First-principles data

DFT-LDA predicts that Mo3VSe3Te5 (No. 156) has a magnetic moment per atom of 0.06 Bohr magnetons per atom. r²SCAN predicts that TiMnCo4 (No. 216) (+3% isotropic strain within the (001) plane) (remark: doubtful) has a magnetic moment per atom of 1.55 Bohr magnetons per atom. r²SCAN gives UFeGa5 (I4/mmm) a magnetic moment per atom of 0.13 Bohr magnetons per atom. rev-vdW-DF2 gives MoVTe4 (P-3m1) (-1% biaxial strain in the (0001) plane) a magnetic moment per atom of 0.14 Bohr magnetons per atom. HSEsol gives MnIrPt6 (No. 139) a magnetic moment per atom of 0.00 Bohr magnetons per atom. rev-vdW-DF2 predicts that Ca2CoI6 (No. 162) (at p = 1 GPa) has a magnetic moment per atom of 0.33 Bohr magnetons per atom. GGA-PBEsol gives iron digermanide (No. 140) (uniaxial strain ε = +1% along [100]) a magnetic moment per atom of 0.36 Bohr magnetons per atom. HSE predicts that Na2CoF2Cl2 (No. 12) (up-up-down-down spin configuration) has a magnetic moment per atom of 0.00 Bohr magnetons per atom. r²SCAN gives PbCoF4 (C2/m) a magnetic moment per atom of 0.50 Bohr magnetons per atom. MVS predicts that CrAsSe4 (C2/m) (spins up-up-down) has a magnetic moment per atom of 0.13 Bohr magnetons per atom. GGA-PBEsol gives L12 Fe3Ga (Pm-3m) (-0.75% uniaxial strain along [111]) a magnetic moment per atom of 1.71 Bohr magnetons per atom. r²SCAN gives O3-lithium chromite (uniaxial strain ε = -1.6% along [0001]) (remark: not the ground state) a magnetic moment per atom of 0.75 Bohr magnetons per atom.